PBE predicts that rhombohedral B4C (space group R-3m) has a cell parameter a of 5.643 Å and a c-axis lattice parameter of 12.109 Å. When it is measured, a = 5.62, c = 12.12 Å (rhombohedral).